Simulation summary

InGaZnO$_{4}$ in a low-density amorphous state at 4.75 g/cm³, O atom (bonded to 2 In and 1 Ga; 3.38 Å from the defect) at an O vacancy holding one H (charge +1; as H on metal; the missing O was bonded to 1 In, 1 Ga and 1 Zn; nearest metals Zn at 1.8 Å, Ga at 2.2 Å, In at 2.2 Å, Ga at 3.2 Å and Zn at 3.7 Å)
functional: r²SCAN
remark: not checked against measurements; a learned potential made the glass; without the cell's charged background, about 0.2 eV higher per unit of positive charge; with the core hole its sign may differ
initial-state O 1s binding-energy shift (relative to its element's mean in the defect-free film): 0.09 eV
initial-state O 1s binding-energy shift (relative to the same atom without the defect): 0.25 eV